Calculated properties

Task: estimate the DFT-PBEsol result for Ce1 Co1 Ir1 Si2 [I-4m2, tetragonal].
Answer: near-Fermi-level density of states (DOS, window half-width ≈ 0.2 eV) 1.119 states/eV per atom

Q: What does PBEsol+SOC give for Cl4 Mo1 O1 Tl1 [C2, monoclinic]?
A: The highest spin moment of any atom is 0.767 μ_B and the maximum on-site orbital magnetic moment (absolute value) is 0.033 μ_B.

Task: estimate the DFT-r2SCAN result for Co5 Fe2 [R-3m, rhombohedral].
Answer: net magnetic moment μ 2.09 μB per atom

Q: What does DFT-r2SCAN give for Bi1 Pb1 Rb1 [P63mc, hexagonal]?
A: The volume is 42.7 Å^3/atom.

Q: What does DFT-r2SCAN give for Al1 N2 Sc1 [Cm, monoclinic]?
A: The calculated minimum vertical band gap is 1.058 eV.

Q: What does DFT-PBEsol give for Ag1 O3 Se1 [P21/m, monoclinic]?
A: The volume is 12.1 Å^3/atom.

Task: estimate the DFT-HSE06 result for Al1 K1 O2 [P63/mmc, hexagonal].
Answer: calculated E_gap 6.32 eV

Task: estimate the PBEsol+SOC result for Co2 K1 S2 [I4/mmm, tetragonal] (remark: doubtful: the result may owe much to the strain of another method's geometry).
Answer: net magnetic moment μ 0.81 μB per atom

Task: estimate the AM05 result for MgNbCu2 [Fm-3m].
Answer: near-Fermi-level density of states (DOS, window half-width ≈ 0.2 eV) 0.551 states/eV per atom and average vF 4.210 10⁵ m/s

Q: What does DFT-HSE06 give for Pt1 S4 Sn1 [Imma, orthorhombic]?
A: The volume is 22.1 Å^3/atom.

Q: What does DFT-r2SCAN give for Ge2 V1 [I4/mmm, tetragonal] (remark: doubtful: two programs disagree under PBEsol)?
A: The 589 nm extinction coefficient is 2.697.

Q: What does DFT-HSE06 give for B1 Nb1 Rh3 [Pm-3m, cubic] (remark: doubtful: it includes the strain energy of another functional's geometry)?
A: The heat of formation is -0.42 eV per atom.

Task: estimate the AM05+SOC result for Cu3 Ni2 [Immm, orthorhombic].
Answer: near-Fermi-level density of states (DOS, window half-width ≈ 0.2 eV) 0.973 states/eV per atom, highest spin moment of any atom 0.183 μ_B and maximum on-site orbital magnetic moment (absolute value) 0.017 μ_B

Task: estimate the r2SCAN+rVV10 result for Rn [P63/mmc, hexagonal].
Answer: CBM effective mass 0.30 m_e

Q: What does HSE06+D3(BJ) give for C3H6N8 [P-1, triclinic] (at 1.5 GPa) (remark: doubtful)?
A: The directionally averaged hole effective mass (harmonic mean) is 3.100 m_e.

Q: What does LAK give for Cs1 Se2 Ti1 [C2/c, monoclinic] (-3% biaxial strain in the (100) plane)?
A: The net magnetic moment μ is 0.25 μB per atom.

Q: What does DFT-r2SCAN give for Ge5 Se4 Sn1 Te2 [Pmm2, orthorhombic]?
A: The ρ_calc is 5.871 g cm⁻³, the lattice parameter a is 3.772 angstrom, the unit-cell edge length b is 11.79 angstrom, the unit cell dimension c is 6.696 angstrom and the mean Ge-site bond distance (CN = 6) is 2.918 angstrom.

Task: estimate the DFT-HSE06 result for LaZn2GaAl [Imm2] (remark: doubtful: it includes the strain energy of another functional's geometry).
Answer: heat of formation -0.54 eV per atom

Task: estimate the PET-OMat-S (machine-learned potential) result for In1 Mn1 Pt1 Ti1 [F-43m, cubic].
Answer: polycrystalline longitudinal sound velocity 4.206 km/s, transverse sound velocity vt of the polycrystalline aggregate 2.062 km/s and elastic Debye temperature θD 276.3 K

Task: estimate the DFT-r2SCAN result for CaZnV2O7 [C2].
Answer: bulk modulus K 92 GPa

Q: What does DFT-PBEsol give for As1 Ba2 Cs2 P1 [P4mm, tetragonal]?
A: The calculated minimum vertical band gap is 0.922 eV.

Q: What does DFT-PBEsol give for Al1 Ga2 Lu1 Ni4 [R-3m, rhombohedral] (-0.5% biaxial strain in the (10-10) plane)?
A: The near-Fermi-level density of states (DOS, window half-width ≈ 0.2 eV) is 0.498 states/eV per atom, the total energy per atom referenced to zero strain is 0.381 meV/atom and the average in-plane stress (tensile positive) is -0.920 GPa.

Task: estimate the DFT-r2SCAN result for Ge2 Ni3 Pd1 [P4mm, tetragonal].
Answer: optical reflectance for 589 nm light 54.35 %, refractive index at a wavelength of 589 nm 3.036, 589 nm extinction coefficient 3.212, refractive index at a wavelength of 193 nm 1.504 and 193 nm extinction coefficient 1.902

Q: What does DFT-HSE06 give for Br3 Cl1 I2 Rb2 W1 [Fmm2, orthorhombic] (+1% uniaxial strain along [100], other dimensions held) (remark: doubtful)?
A: The calculated E_gap is 0.28 eV.